orthorhombic As₂Hf₅P₂Zr (space group Amm2, #38) by MS0 (remark: doubtful: it includes the strain energy of another functional's geometry) => mixing enthalpy with respect to Cmcm Hf₃PAs and Cmcm Zr₃PAs 7.828 meV per atom